DFT results

Formula  Space group  Theory  Remark  Result
In3Sc2N5  R-3m  PET-OMAD-S+D3(BJ) (machine-learned potential)  -  Voigt–Reuss–Hill shear modulus 112.1 GPa; Young's modulus E in the Hill approximation 281.6 GPa; single-crystal elastic constant C11 369.4 GPa; single-crystal elastic constant C12 122.5 GPa; single-crystal elastic constant C13 101.3 GPa; single-crystal elastic constant C33 345.8 GPa
V₈N₅  Cmmm  PET-OMat-S (machine-learned potential)  -  Voigt–Reuss–Hill shear modulus 115.3 GPa; Young's modulus E in the Hill approximation 300.9 GPa; ν (Hill average) 0.305; aggregate compressional wave velocity VP 8.265 km s⁻¹; transverse wave speed cT in a polycrystalline solid 4.375 km s⁻¹; Debye temperature derived from elastic moduli 672.9 K
ZrV  Cmmm  DFT (r2SCAN)  doubtful  Voigt–Reuss–Hill shear modulus 25.51 GPa; Young's modulus E in the Hill approximation 70.10 GPa; ν (Hill average) 0.374; aggregate compressional wave velocity VP 4.505 km s⁻¹; transverse wave speed cT in a polycrystalline solid 2.021 km s⁻¹; Debye temperature derived from elastic moduli 254.8 K
HfZr4WN6  Pm  MACE-MPA-0 (machine-learned potential)  -  Voigt–Reuss–Hill shear modulus 115.4 GPa; Young's modulus E in the Hill approximation 302.4 GPa
TaSiC2  P3m1  MACE-MPA-0 (machine-learned potential)  -  Voigt–Reuss–Hill shear modulus 35.64 GPa; Young's modulus E in the Hill approximation 100.7 GPa; single-crystal elastic constant C11 301.3 GPa; single-crystal elastic constant C12 126.4 GPa; single-crystal elastic constant C13 125.9 GPa; single-crystal elastic constant C33 361.4 GPa
CdZnSe2  I-42d  MACE-MPA-0 (machine-learned potential)  -  Voigt–Reuss–Hill shear modulus 18.06 GPa; Young's modulus E in the Hill approximation 48.02 GPa; single-crystal elastic constant C11 61.89 GPa; single-crystal elastic constant C12 40.88 GPa; single-crystal elastic constant C13 40.05 GPa; single-crystal elastic constant C33 57.65 GPa
sulvanite-type Cu3TaS4  P-43m  PET-OMAD-S (machine-learned potential)  -  Voigt–Reuss–Hill shear modulus 24.51 GPa; Young's modulus E in the Hill approximation 61.52 GPa; single-crystal elastic constant C11 93.21 GPa; single-crystal elastic constant C12 16.13 GPa; single-crystal elastic constant C44 17.96 GPa; ν (Hill average) 0.255
Nb₃CP₂  P-3m1  MACE-MPA-0 (machine-learned potential)  -  Voigt–Reuss–Hill shear modulus 69.80 GPa; Young's modulus E in the Hill approximation 182.7 GPa; single-crystal elastic constant C11 268.2 GPa; single-crystal elastic constant C12 90.80 GPa; single-crystal elastic constant C13 129.3 GPa; single-crystal elastic constant C33 203.2 GPa